V2O2ClBr, sheet, +2.4% biaxial strain in its plane / DFT-PBEsol (remark: doubtful: it includes the strain energy of another functional's geometry) / energy relative to the unstrained cell: 12.55 meV/atom
Ba2In2O5 (space group Ima2), +1.5% uniaxial strain along [001] / MACE-MPA-0+D3(BJ) (machine-learned potential) / energy relative to the unstrained cell: 1.368 meV/atom / uniaxial stress, positive in tension: 1.671 GPa